a mean-field microkinetic model on rev-vdW-DF2 (worse than guessing on published processes) run on thermal ALD of Al3Sc on Al/Sc-terminated Al3Sc(111) from ScCl3, then Al(N(CH3)2)3, then H2, doses: 10 Pa for 2 s then 100 Pa for 10 s then 100 Pa for 10 s, with 5 s purges (remark: this model missed its lab check; saturation is unsure, as dense layers rebuild the surface; no growth of Al3Sc, with solid C favoured; that may be false, as this functional puts deposition too far uphill; not yet steady; growth may be false, as a reactant would probably just condense) finished: net number of Al atoms deposited per unit area per cycle at 200 °C = 0.00 atoms/nm², net number of Sc atoms deposited per unit area per cycle at 200 °C = 0.00 atoms/nm², net number of Al atoms deposited per unit area per cycle at 300 °C = 0.00 atoms/nm², net number of Sc atoms deposited per unit area per cycle at 300 °C = 0.00 atoms/nm²
a mean-field microkinetic model on RPBE//rev-vdW-DF2 (worse than guessing on published processes) run on Al3Ti-on-Al3Ti(110) thermal ALD (Al termination, Ti(N(CH3)2)4 first, Al(CH3)3 second), doses: 10 Pa for 2 s then 100 Pa for 10 s, with 5 s purges (remark: this model missed its lab check; the model has no sink for the precursor's carbon, so any that stays limits growth; saturation is unsure, as dense layers rebuild the surface; no growth of Al3Ti, with solid C favoured; that may be false, as this functional puts deposition too far uphill) finished: net number of Al atoms deposited per unit area per cycle at 200 °C = 0.00 atoms/nm², net number of Ti atoms deposited per unit area per cycle at 200 °C = 0.00 atoms/nm²
a mean-field microkinetic model on r2SCAN+rVV10//rev-vdW-DF2 (worse than guessing on published processes) run on thermal ALD of RhAl on Al/Rh-terminated RhAl(110) from RhCp(CO)2, then AlH3(N(CH3)3), doses: 10 Pa for 2 s then 100 Pa for 10 s, with 5 s purges (remark: this model missed its lab check; the model has no sink for the precursor's carbon, so any that stays limits growth; the cycles deposit an excess of the co-reactant's metal, off the film's composition, with solid C favoured; the amount may depend on the film's assumed reach; the co-reactant alone keeps depositing its own metal) finished: net number of Al atoms deposited per unit area per cycle at 300 °C = 11000 atoms/nm², net number of Rh atoms deposited per unit area per cycle at 300 °C = 3.8 atoms/nm²
a mean-field microkinetic model on optB88-vdW//rev-vdW-DF2 (worse than guessing on published processes) run on thermal ALD of CuAl2 on Al-terminated θ-CuAl2(001) from Cu(P(CH3)3)(acac), then Al(CH3)3, then H2, doses: 10 Pa for 2 s then 100 Pa for 10 s then 100 Pa for 10 s, with 5 s purges, acac: acetylacetonate (remark: this model missed its lab check; the precursor already loosens a ligand as it lands; the model has no sink for the precursor's carbon, so any that stays limits growth; saturation is unsure, as dense layers rebuild the surface; the cycles deposit an excess of the co-reactant's metal, with solid Al2O3 favoured; the co-reactant alone keeps depositing its own metal) finished: net number of Al atoms deposited per unit area per cycle at 400 °C = 2.8 atoms/nm², net number of Cu atoms deposited per unit area per cycle at 400 °C = 0.00 atoms/nm²
a mean-field microkinetic model on rev-vdW-DF2 (worse than guessing on published processes) run on thermal ALD of CoAl on Al/Co-terminated CoAl(110) from Co(acac)2, then AlCl3, then H2, doses: 10 Pa for 2 s then 100 Pa for 10 s then 100 Pa for 10 s, with 5 s purges, acac: acetylacetonate (remark: this model missed its lab check; the model has no sink for the precursor's carbon, so any that stays limits growth; no growth of CoAl, with solid Al2O3 favoured; that may be false, as this functional puts deposition too far uphill; not yet steady) finished: net number of Al atoms deposited per unit area per cycle at 300 °C = 0.00 atoms/nm², net number of Co atoms deposited per unit area per cycle at 300 °C = 0.021 atoms/nm²
a mean-field microkinetic model on optB88-vdW//rev-vdW-DF2 (worse than guessing on published processes) run on thermal-mode ALD of IrAl, step 1 IrCl(CO)3, step 2 Al(CH3)2Cl, step 3 H2, on the IrAl(110) growth surface with both Al and Ir in the terminating layer, doses: 10 Pa for 2 s then 100 Pa for 10 s then 100 Pa for 10 s, with 5 s purges (remark: this model missed its lab check; growth from the precursor alone may be false; the model has no sink for the precursor's carbon, so any that stays limits growth; saturation is unsure, as dense layers rebuild the surface; self-limited growth, off the film's composition) finished: net number of Al atoms deposited per unit area per cycle at 200 °C = 1.4 atoms/nm², net number of Ir atoms deposited per unit area per cycle at 200 °C = 21 atoms/nm²
a mean-field microkinetic model on r2SCAN+rVV10//rev-vdW-DF2 (worse than guessing on published processes) run on thermal ALD of TiAl on Al-terminated γ-TiAl(110) from Ti(N(CH3)2)3Cp, then Al(CH3)3, doses: 10 Pa for 2 s then 100 Pa for 10 s, with 5 s purges (remark: this model missed its lab check; the model has no sink for the precursor's carbon, so any that stays limits growth; the slab's lower magnetic state isn't used; no growth of TiAl, with solid C favoured; that may be false, as this functional puts deposition too far uphill; the co-reactant alone keeps depositing its own metal; not yet steady) finished: net number of Al atoms deposited per unit area per cycle at 300 °C = 0.20 atoms/nm², net number of Ti atoms deposited per unit area per cycle at 300 °C = 0.00 atoms/nm²
a mean-field microkinetic model on rev-vdW-DF2 (worse than guessing on published processes) run on thermal atomic layer deposition of Al3Ta from sequential pulses of Ta((CH3)3CN)(N(CH3)2)3 and AlH(CH3)2 on the Al-terminated Al3Ta(110) surface, doses: 10 Pa for 2 s then 100 Pa for 10 s, with 5 s purges (remark: this model missed its lab check; growth from the precursor alone may be false; the model has no sink for the precursor's carbon, so any that stays limits growth; some by-products' volatility is assumed; the cycles deposit an excess of the co-reactant's metal, off the film's composition, with solid AlN favoured; the co-reactant alone keeps depositing its own metal) finished: net number of Al atoms deposited per unit area per cycle at 300 °C = 390 atoms/nm², net number of Ta atoms deposited per unit area per cycle at 300 °C = 0.20 atoms/nm²